First-principles data

Within r2SCAN, interstitial Li at the threading mixed (a+c) dislocation in GaN [P6_3mc] (b = 1/3⟨11-23⟩, line direction [0001], slip plane (1-100), lowest-energy core found, one defect every 10.4 Å along the line) (remark: not checked against measurements) is found to have an ε(+1/-1) − E_VBM,bulk at the core of 1.53 eV.
Within r2SCAN, Al3Sc [Pm-3m] (L12 structure, in tension along [110], other stresses relaxed) is found to have a dilatation at 1% applied strain in tension of 0.7 %, a dilatation at 2.5% applied strain in tension of 1.7 %, a dilatation at 5% applied strain in tension of 3.2 %, a dilatation at 7.5% applied strain in tension of 4.5 %, a dilatation at 10% applied strain in tension of 5.5 % and a dilatation at 12.5% applied strain in tension of 6.7 %.